Simulation summary

BaSc2F8 (space group C2/m, #12) by r²SCAN => formation energy from the elements -4.3 eV atom⁻¹
Bi2TeI (space group R-3m, #166) by r2SCAN+rVV10 => formation energy from the elements -0.3 eV atom⁻¹
Y(BH4)3 (space group Fm-3c) by r²SCAN => formation energy from the elements -0.3 eV atom⁻¹
Ba2OBr2 (space group Ibam) by r2SCAN+rVV10 => formation energy from the elements -2.7 eV atom⁻¹